Q: What does HSE06+D3 give for Ti₂GaN (space group P6₃/mmc, No. 194)?
A: The atomic volume is 12.2 Å³/atom.